## low-density non-crystalline InGaZnO4 (mass density 4.75 g/cm³), In atom (bonded to 5 O at 2.00 to 2.27 Å), non-defective cell, melt-quench realization 5
HSE06 on r²SCAN geometries results
remark: such values missed their lab check, which had only other elements; a learned potential made the glass
¹¹⁵In quadrupole coupling C_Q (eQV_zz/h): -337 MHz